First-principles data

| crystal | symmetry | case | theory | remark | result | measured |
|---|---|---|---|---|---|---|
| zinc-blende GaAs | F-43m | N on As's site next to a vacancy of Ga, charge -2, spin 1/2, about C1 symmetry, nucleus: As with 3 Ga at 2.44 to 2.47 Å, with the most spin | hybrid DFT (HSE06) | - | ⁷⁵As nuclear quadrupole coupling constant 61.4 MHz; asymmetry of the EFG tensor 0.21; Voronoi spin population of the atom 0.324 electrons; atomic s spin population ρ_s (PAW sphere) 0.022 electrons; net p-electron spin within the atom's projector augmented-wave sphere 0.162 electrons | - |
| amorphous mixed oxide of indium, gallium and zinc in the atomic proportions 4:2:3 | - | O atom (bonded to 2 In, 1 Ga and 1 Zn; 2.79 Å from the defect) at interstitial H (charge +1; as a hydroxyl; nearest metals Ga at 2.3 Å, Zn at 2.4 Å, Ga at 2.8 Å, In at 3.1 Å and Zn at 3.2 Å) | HSE06 on r²SCAN geometries | such values missed their lab check; a learned potential made the glass; the sign means little, as η is near 1 | C_Q(¹⁷O) -3.37 MHz | - |
| hexagonal NaHg₂ | P6/mmm | r2SCAN-relaxed structure | LAK + Boltzmann transport with a constant relaxation time | the same calculation in r2SCAN missed its lab check on Hall coefficients for a constant mean free path; the lattice has imaginary phonons at 295 K in one or more functionals; a component's sign depends on the scattering that is assumed | ordinary R_H (B ∥ a, B → 0, 295 K) -0.933 ×10⁻¹⁰ m³/C; ordinary Hall coefficient R_0 in the low-field limit (T = 295 K, H ∥ c, negative for electrons) -0.910 ×10⁻¹⁰ m³/C; ordinary R_H at 295 K (low-field limit, directional average, negative if electron-like) -0.925 ×10⁻¹⁰ m³/C | - |
| fcc Cu(111) / Si-terminated fluorite CoSi2(111) junction | - | stacking from bottom to top, 7:3 coincidence cell, strain ≤ 1.4%, close-packed rows rotated by 11° from one crystal to the next | RPBE | the same calculation in r2SCAN missed its lab check; an idealized interface | W_adh, CoSi₂ on Cu 1.94 J/m2 | - |
| Si₀.₅Ge₀.₅(100)-(2×1) at 1 ML H coverage (one H on each dimer atom) | - | band of the symmetric C-H stretch of CH3 bonded to N (6 modes per cell) at the reacting site after the step Si-H* + Hf(NMe2)4 → Si-Hf(NMe2)3* + HNMe2, cell area 1.2 nm² | rev-vdW-DF2 | one random arrangement of the alloy; the product may have lower forms | ⟨d⟩ of the stretching bonds 1.110 angstrom | - |
| gas-phase dissociative electron attachment e⁻ + TiH(NHMe)3 → Ti(NHMe)3 + H⁻ | - | - | B2GP-PLYP-D3(BJ)//ωB97X-D3(BJ) | not checked against measurements | thermodynamic energy threshold E_thr at 0 K 2.30 eV | - |
| monoclinic zirconia | - | C(O)–V(O) center, charge 0, on the O site with 3 Zr at 2.05 to 2.16 Å and the O site with 4 Zr at 2.15 to 2.27 Å, atom: O with 4 Zr at 2.05 to 2.31 Å, 4.1 Å from the defect | DFT (r2SCAN) | - | O Bader charge q (ground state) -1.33 e; Bader charge difference Δq of O (defective minus pristine crystal) 0.03 e | - |
| anatase titanium dioxide | - | point defect Arᵢ | r²SCAN with HSE06 band edges | the carriers may be the host's own; a lower state may be missing; the guest may have taken a host atom's site | highest thermodynamically stable charge state 2 e | - |
| an O vacancy in amorphous In-Ga-Zn oxide (In:Ga:Zn = 5:1:3) | - | 168-atom sample no. 4, Fermi level at the conduction band minimum, against ½O2 | HISS | a learned potential made the glass; not checked against measurements; corrected for the glass's own relaxation | formation energy of the most favorable site in the +2 charge state 2.62 eV | - |
| the gas-phase reaction BCl2(StBu) → BCl2(SH) + Me2C=CH2 | - | - | transition-state theory on PBE0-D3(BJ) | not checked against measurements | log10 of the first-order rate coefficient at the high-pressure limit, in s⁻¹, at 200 °C -8.1; log10 of the first-order rate coefficient at the high-pressure limit, in s⁻¹, at 300 °C -4.2; log10 of the first-order rate coefficient at the high-pressure limit, in s⁻¹, at 400 °C -1.4 | - |
| the reaction RuH(PF2)* → RuH* + PF2* on Ru(0001) | - | - | harmonic transition-state theory on rev-vdW-DF2 | this method missed its lab check on barriers | log10(k_1/s⁻¹), forward step, T = 200 °C 8.6; log10(k_1/s⁻¹), forward step, T = 300 °C 9.4; log10(k_1/s⁻¹), forward step, T = 400 °C 9.9; log₁₀(k_−1/s⁻¹), reverse step, per site with θ = 1 for each reacting adsorbate, T = 300 °C 10.5 | - |
| wurtzite GaN | P63mc | Mn on Ga's site, in its lowest form at each charge | DD-r²SCAN | not checked against measurements | (0/−) CTL above the VBM 1.83 eV; pressure coefficient of ε(0/-1) − E_V 19 meV/GPa; shift per unit pressure of the (0/-1) trap depth measured from the conduction band edge, E_C − E_T 19 meV/GPa | GaN (P63mc): defect level above the valence band 1.8 eV (for Mn, acceptor ionization energy) |
| surface reaction C₂H₅_ads → CH₃CH_ads + H_ads on single-crystal Cu(111) | - | - | harmonic transition-state theory on r²SCAN+rVV10//rev-vdW-DF2 | the same calculation in rev-vdW-DF2 missed its lab check on barriers | log10(k_1/s⁻¹), forward step, T = 200 °C 2.6; log10(k_1/s⁻¹), forward step, T = 300 °C 4.4; log10(k_1/s⁻¹), forward step, T = 400 °C 5.6; log₁₀(k_−1/s⁻¹), reverse step, per site with θ = 1 for each reacting adsorbate, T = 300 °C 8.3 | - |
| Hf₀.₅Zr₀.₅O₂:Y (Pca2₁, 6.25% cation-site substitution, 1.56% of O sites vacant for charge balance) | - | zero external stress, one Hf₁₅Zr₁₅Y₂O₆₃ SQS supercell, one domain, index 1 for the long axis and 3 for the polar axis, pointing along P relative to fluorite | hybrid DFT (HSE06) | not checked against measurements | piezoelectric strain constant d33 -1.5 pm/V; piezoelectric strain constant d31 -3.2 pm/V; piezoelectric strain constant d32 -2.1 pm/V; piezoelectric strain constant d15 -3.4 pm/V; piezoelectric strain constant d24 6.4 pm/V; d33,f with in-plane substrate clamping, along c -3.03 pm/V | - |
| bare Ir(111) surface | - | C atom (bonded to H and C, and to 2 Ir of the surface; one of 2 alike) of intact adsorbed C2H2, θ = 0.98 nm⁻² | PBEsol ΔSCF on r²SCAN+rVV10 geometries | not checked against measurements | C 1s binding energy shift vs. C bound to H and C in gaseous C₂H₂, after adding the work function of the adsorbate-free surface -1.95 eV | - |
| a-GeS₂ | - | reaction Ge-S + HF → Ge-F + H-S of one molecule with one Ge-S bond, for one 2.25 Å Ge–S bond chosen for its low-energy transition state, attacked Ge coordinated by 4 S, leaving S by 2 Ge, Ge–S–Ge angle 104° | r²SCAN on r²SCAN+rVV10 geometries | the same calculation in r2SCAN+rVV10 missed its lab check on reaction energies; a learned potential made the glass; other bonds change too; includes a lasting rearrangement of the glass | product-state energy with the free molecule plus empty glass as the zero of energy (negative = more stable) -0.44 eV | - |
| gaseous SiH3(SH) | - | name: (sulfanyl)silane | PBE0-D3(BJ)//ωB97X-D3(BJ) | not checked against measurements | vertical IE 9.83 eV; adiabatic ionization potential 9.58 eV | - |
| one nitrogen atom substituting for silicon in the uppermost plane of the silicon-terminated (112) face of tetragonal WSi₂ | - | off-site relaxation of N | RPBE on rescaled rev-vdW-DF2 geometries | the same calculation in rev-vdW-DF2 missed its lab check on pure metals | substitutional impurity formation energy (μ_N set by gaseous NH₃ minus 3/2 H₂, μ_Si by bulk solid Si) 1.58 eV; seg. energy (ref. like site at depth 4.4 Å, negative favors this site) -2.82 eV | - |
| a-InGaZnO₄ (cooling rate 3 K/ps) | - | O atom (bonded to 1 In and 2 Ga; to 2 In and 2 Ga without the defect; 3.03 Å from the defect) at an O vacancy holding one H (charge +1; as H on metal; the missing O was bonded to 1 In, 1 Ga and 2 Zn; nearest metals Zn at 1.7 Å, Zn at 1.8 Å, Ga at 2.1 Å, In at 3.0 Å and Zn at 3.2 Å) | DFT (r2SCAN) | not checked against measurements; a learned potential made the glass; includes a lasting rearrangement of the glass; without the cell's charged background, about 0.2 eV higher per unit of positive charge; with the core hole its sign may differ | initial-state O 1s binding energy relative to the average for oxygen in the defect-free film 0.10 eV; initial-state O 1s core-level binding energy shift relative to the same atom in the defect-free structure -0.21 eV | - |
| cubic RhAl (rhodium aluminide) | Pm3̄m | boron trapped by the aluminum vacancy, B adjacent to 4 Rh and 1 Al | DFT (r2SCAN) | rough, from a coarse k-mesh | defect relaxation volume -3.7 Å^3 | - |
| β-Ga2O3 | C2/m | Hf on Ga's site, octahedral Ga site, charge +1, no free-carrier scattering, averaged over directions | r²SCAN + T-matrix and Boltzmann transport | this method missed its lab check on dopants that give free carriers; the defect's scattering is probably a little low | phonon thermal conductivity at 300 K and a defect density of 1 × 10¹⁷ cm⁻³ 18.7 W/m-K; lattice component of the thermal conductivity at 300 K with 1 × 10¹⁸ defects per cm³ 18.7 W/m-K; lattice thermal conductivity at 300 K for a defect concentration of 1 × 10¹⁹ cm⁻³ 18.0 W/m-K; phonon thermal conductivity at 300 K and a defect density of 1 × 10²⁰ cm⁻³ 14.7 W/m-K; lattice part of the thermal conductivity at 300 K with 1 × 10²¹ defects per cm³ 8.40 W/m-K | - |
| interfacial Si at coincident Mo(001)/TiN(001) | - | solute coverage 1 atom per 0.79 nm², 8:9 coincidence cell, 45° rotation, TiN strained -0.7% and -0.7% | RPBE | not checked against measurements; an idealized interface, with no sites tried inside the TiN | energy change on moving the solute from a substitutional site in bulk Mo to the most stable segregation site -1.73 eV | - |
| electron-impact fragmentation of AlCl₂(NCO) gas into the positive ion AlCl₂⁺ and the negative ion NCO⁻ | - | - | ωB97M-V//ωB97X-D3(BJ) | not checked against measurements | thermodynamic energy threshold E_thr at 0 K 9.46 eV | - |
| co-substituted orthorhombic HfO₂ (space group Pbcn, No. 60) with cation-site occupancies of 6.25% Al and 3.12% Ce and 1.56% of the O sublattice unoccupied to balance the charge | - | fully relaxed, single Hf₂₉Al₂CeO₆₃ SQS | r²SCAN+rVV10 | - | average Bader charge per Al atom 2.59 e; average Bader charge per Hf atom 2.73 e; average Bader charge per Ce atom 2.41 e; average Bader charge per O atom -1.38 e | - |
| aqueous conversion of [Hf(C3H2O4)(OH)2(H2O)4] (dodecahedral, singlet, ligand bound by 2 carboxyl O) to [Hf(C3H2O4)(OH)2(H2O)2] (octahedral, singlet, ligand bound by 2 carboxyl O) | - | balanced by liquid water; ligand, in any protonation state: malonate | ωB97M-V/SMD//B3LYP-D4 with 12 explicit outer waters and a learned potential's vibrations | not checked against measurements; unsure by about 10 kJ/mol | ΔG° at 25 °C 11.0 kJ mol⁻¹ | - |
| gas-phase dissociative electron attachment e⁻ + Mg(vinyl)2 → Mg(vinyl)⁻ + C2H3 | - | - | B2GP-PLYP-D3(BJ)//ωB97X-D3(BJ) | not checked against measurements | thermodynamic energy threshold E_thr at 0 K 2.14 eV | - |
| reaction NiO(Cp)* → Ni(Cp)* + O* on Ni(111) | - | - | optB88-vdW//rev-vdW-DF2 | the same calculation in rev-vdW-DF2 missed its lab check | forward barrier E_a,fwd, referenced to the adsorbed reactant 0.21 eV | - |
| vapor-phase SiF₂ insertion into a bond of Al(CH₃)₃ producing Al(SiF₂CH₃)(CH₃)₂ | - | - | ωB97X-D3(BJ) | - | reacting Al-C bond length in reactant 1 1.96 angstrom; Mayer bond index for the Al-C bond that reacts in the first reactant 1.05; q_Hirshfeld(Al) in the first reactant 0.59 e | - |
| aqueous-phase reaction of F⁻ with Si(SiH₃)(OH)F-SiH₃ (Si cluster model) that breaks the Si-Si bond | - | 3 additional explicit water molecules, 1 M etchant, associative mechanism | r²SCAN-D4/SMD//B3LYP-D4 | this method missed its lab check | ΔG(separated reactants → reactant complex) at 25 °C 10.4 kJ mol⁻¹; G(first intermediate, adduct) − G(separated reactants) at 25 °C 1.8 kJ mol⁻¹; free energy of the second transition state (Si–Si bond breaking) with respect to the isolated reactants at 25 °C 40.3 kJ mol⁻¹; free energy of intermediate 2, with the bond cleaved and a new group on the centre, relative to the isolated reactants at 25 °C 26.5 kJ mol⁻¹; relative free energy of TS3 (2 H transfers, 25 °C, isolated reactants = 0) 27.5 kJ mol⁻¹; product-complex free energy at 25 °C, referenced to the free reactants -107.1 kJ mol⁻¹ | - |
| amorphous SiO₂ surface with an OH density of 4.1 nm⁻² | - | reaction O-H* + Ru(dmpd)2 → O-Ru(dmpd)* + Hdmpd (Ru(dmpd)2 = bis(2,4-dimethylpentadienyl)ruthenium) at a full inhibitor layer of (dimethylamino)trimethylsilane (bound by SiMe3(NMe2) + H* → SiC3H9* + C2H7N; 2.8 per nm²), less one molecule per cell,, 1.45 nm² supercell, gas pressure 10 Pa | transition-state theory on HSE06-D3(BJ)//r²SCAN+rVV10 | not checked against measurements; one patch of a glass that a learned potential made; the slab has a lower form; with estimated vibrations | log10 of net reaction events per site per second at 150 °C, disregarding competing reactions -11.1; log10 of net reaction events per site per second at 250 °C, disregarding competing reactions -9.2; log10 of net reaction events per site per second at 350 °C, disregarding competing reactions -7.9 | - |
| pair of neutral Fe and Ta atoms in vacuum | - | lowest-lying state found, measured from the free-atom dissociation limit | scalar-relativistic ωB97M-V | not checked against measurements | interaction potential at an internuclear distance of 0.3 Å 10392.3 eV; interaction potential at an internuclear distance of 0.35 Å 6888.0 eV; interaction potential at an internuclear distance of 0.4 Å 4651.9 eV; interaction potential at an internuclear distance of 0.45 Å 3227.7 eV; interaction potential at an internuclear distance of 0.5 Å 2303.7 eV; interaction potential at an internuclear distance of 0.6 Å 1237.3 eV | - |
| dissociative electron attachment to gas-phase TiHF₃ yielding TiHF₂⁻ + F | - | - | B2GP-PLYP-D3(BJ)//ωB97X-D3(BJ) | not checked against measurements | thermodynamic energy threshold E_thr at 0 K 4.87 eV | - |